NpTe2 (P4/nmm) was studied in HSE06, where its computed band gap equals 0.00 eV.

Within HSE06, rubidium samarium bismuth sulfide (Rb4Sm3BiS8) (R-3m, rhombohedral) (remark: 4f levels left out) is found to have a computed band gap of 3.10 eV.

C8H5NiS5 (P2_1, monoclinic) was studied in HSE06, where its computed band gap equals 1.36 eV.

Ti3SiN2 (P6_3/mmc, hexagonal) was studied in HSE06, where its computed band gap equals 0.00 eV.